Simulation summary

Formula & Case & Functional & Remark & Binding energy of the Pd 3d5/2 photoemission line (zero at the Fermi level, calibrated using one measured line) [eV] & ΔE$_{B}$(Pd 3d5/2) relative to the substrate line [eV] \\
\hline
adsorbate-free Pd (111) facet & surface Pd atom (bonded to 9 Pd, and to Si of the adsorbate; level with the adsorbate-free surface's top heavy atom) beside reacted SiH4 (split into SiH (on Pd) and 3 × H (on Pd)), coverage 0.95 per nm² & PBEsol ΔSCF on r2SCAN+rVV10 geometries & its lab check passed, but had no case like this; other products may be lower & 335.78 & 0.69 \\